First-principles data

crystal  space group  case  method  remark  result
CuFe₂Ni  P3m1, No. 156  -  MACE-MPA-0 (machine-learned potential)  -  Voigt–Reuss–Hill shear modulus 47.53 GPa; Hill-averaged Young's modulus 128.2 GPa; elastic stiffness constant C11 212.0 GPa; elastic stiffness constant C12 129.2 GPa; elastic stiffness constant C13 79.21 GPa; elastic stiffness constant C33 267.3 GPa
spinel CuS₄V₂  -  P = 6 GPa  LDA  -  DOS within ~0.4 eV of E_F 0.742 states/eV per atom; largest single-site spin moment (m_max) 0.000 Bohr magnetons
Co₃Cu₄  R-3m, No. 166  -  PET-OMat-S (machine-learned potential)  -  elastic stiffness constant C44 54.21 GPa
Ge2PBr  -  sheet, -1% biaxial strain in its plane  r2SCAN  doubtful  electron band mass 0.38 m₀
Sn2AsBr  Pmn21  +1% biaxial strain in the (010) plane  LDA  -  harmonic mean of the directional hole effective masses 0.316 m₀
Al₃GaO₆  R-3, No. 148  (0001)-plane biaxial strain: +1%  PBEsol  -  strain component in the direction normal to (0001) -0.497 %
AlGa₂In₂N₆Sc  Cm, No. 8  +1% [001] uniaxial strain, lateral dimensions fixed  PBEsol  -  mean nearest-neighbour distance 1.981 angstrom; minimum first-shell coordination distance d_min of N 1.891 angstrom; longest N bond length in the first coordination shell 2.218 angstrom
Cu₂In₂S₃Se  C2, No. 5  under uniaxial strain of +0.5% in the [010] direction  PBEsol  -  longest In bond length in the first coordination shell 2.590 angstrom; mean transverse strain ε_trans -0.201 %
Al₂GaIn₃Se₆  -  free-standing 2D crystal, biaxial strain ε_∥ = +0.75%  PBE0@PBE  doubtful  IP 7.00 eV
CrKO₃Y  Imm2, No. 44  -  PBEsol  not the ground state  magnetic moment 0.51 μB/atom
KLaO₆Ti₂  Pmm2, No. 25  with the lattice vectors of KLaZr₂O₆  PBE  -  mean nearest-neighbour distance 2.084 angstrom; average of the 6 shortest interatomic distances from the Ti site 2.110 angstrom
Sb4S3Te3  C2/m  -0.75% biaxial strain in the (100) plane  MACE-MPA-0+D3(BJ) (machine-learned potential)  -  V/N 28.4 A^3/atom